DFT results

Compound, Space group, Case, Theory, Remark, Result
lanthanum interstitial in amorphous Ni50Zr50, -, "geometry-optimized from the largest cavities, site average", RPBE on r2SCAN geometries, not checked against measurements; a learned potential made the glass, solution energy with bulk lanthanum as the reference state 1.09 eV
IrSi, Pnma, Mo_Ir center, r²SCAN, not checked against measurements, "Mo impurity formation energy, referenced to bulk Mo and bulk Ir 1.44 eV"
TiAlN2, I4_1/amd, "Ir_Al center, alloy with an ordered atomic arrangement", PBEsol on r2SCAN geometries, not checked against measurements, "Ir impurity formation energy, referenced to bulk Ir and bulk Al 4.83 eV"
VN, P-6m2, "Ir_V center, chemical potentials bounded by the elemental phases or spontaneous vacancy formation, competing compounds not considered", RPBE on r2SCAN geometries, not checked against measurements, "solution energy of Ir under V-rich conditions, relative to bulk Ir 4.90 eV; solution energy of Ir under N-rich conditions, relative to bulk Ir 2.95 eV"
Mo3Si, Pm-3n, "Au_Mo center, chemical potentials bounded by the elemental phases or spontaneous vacancy formation, competing compounds not considered", RPBE on r2SCAN geometries, not checked against measurements, "solution energy of Au under Mo-rich conditions, relative to bulk Au 2.74 eV; solution energy of Au under Si-rich conditions, relative to bulk Au 2.33 eV"
MoN, Pnma, "Ar trapped at a vacancy of Mo, Ar next to 6 N and 8 Mo, including the vacancy's formation, Ar taken from Ar gas, removed Mo referred to the pure element", PBEsol on rescaled r2SCAN geometries, "not checked against measurements; the defect's cell may have distorted, which slightly raises its energy", heat of solution without zero-point correction 8.49 eV; energy of solution corrected for zero-point vibrations using r2SCAN frequencies 8.54 eV
yttrium interstitial in amorphous Cu50Zr50, -, "geometry-optimized from the largest cavities, site average", r²SCAN, not checked against measurements; a learned potential made the glass, solution energy with bulk yttrium as the reference state 0.97 eV
TiTaN2, I4_1/amd, "Na_Ti center, alloy with an ordered atomic arrangement", PBEsol on r2SCAN geometries, not checked against measurements, "Na impurity formation energy, referenced to bulk Na and bulk Ti 2.21 eV"
RhAl (rhodium aluminide), #221, Bi-on-Al substitution, r²SCAN, not checked against measurements, "Bi impurity formation energy, referenced to bulk Bi and bulk Al 5.25 eV"
ScAl, Pm-3m, "S trapped at a vacancy of Al, S next to 1 Al and 4 Sc, including the vacancy's formation, S taken from S2 gas, removed Al referred to the pure element", r2SCAN+rVV10 on rescaled r2SCAN geometries, not checked against measurements, heat of solution without zero-point correction -1.22 eV; energy of solution corrected for zero-point vibrations using r2SCAN frequencies -1.18 eV
OsAl, Pm-3m, "one Br atom captured by the Al monovacancy, Br coordinated by 8 Os and 6 Al, vacancy formation energy included, Br referenced to Br2 gas and removed Al to elemental Al", PBEsol on rescaled r2SCAN geometries, not checked against measurements, heat of solution without zero-point correction 4.62 eV; energy of solution corrected for zero-point vibrations using r2SCAN frequencies 4.64 eV
cobalt interstitial in amorphous TiSi2O6, -, "charge state q = -1, electron chemical potential at midgap, average over the cells' most stable sites", r²SCAN, not checked against measurements; a learned potential made the glass; charge or spin leaves the guest in some cells; an electronic state is unsure, solution energy with bulk cobalt as the reference state 3.64 eV; solution energy relative to an isolated Co atom -0.98 eV